crystal & system & method & remark & reaction energy to the adsorbed products, relative to the separated reactants [eV] \\
\hline
bare TiN(100) slab & reaction LaCp3 → C15H14La* + H* (by C-H scission, on the surface's metal atoms; LaCp3 = tris(cyclopentadienyl)lanthanum) at a full inhibitor layer of aniline (bound by aniline → C6H6N* + ½ H2; 4.5 per nm²), less one molecule per cell,, surface cell area 1.78 nm² & rev-vdW-DF2//r2SCAN+rVV10 & not checked against measurements; other bonds change too & 0.22 \\